First-principles data

r2SCAN+rVV10 run on antipolar o-HfO2 (011) film (Pbca, freestanding, 5 cation layers thick), Miller indices referred to a 10.0 × 5.2 × 5.0 Å cell, clean surface (remark: not checked against measurements; it may have no barrier to the lower form; only metastable; the k-mesh can miss a band edge) finished: electron affinity (EA) based on the bulk conduction band edge, averaged over the top and bottom surfaces = 2.17 eV
one-shot HSE06 on r2SCAN+rVV10 orbitals and geometries run on freestanding ZrO2 membrane with (112) faces and 8 cation layers, derived from the tetragonal P42/nmc polymorph, indexed to lattice parameters 3.6, 3.6 and 5.2 Å, both faces N-substituted, each with 1 × (2 N for 3 O) per 37 Å² cell (remark: not checked against measurements; it may have no barrier to the lower form; only metastable; the k-mesh can miss a band edge) finished: electron affinity from the bulk band edge for the surface with the higher vacuum level = 1.05 eV, E_vac − E_CBM(bulk) at the face with the lower vacuum level = 0.87 eV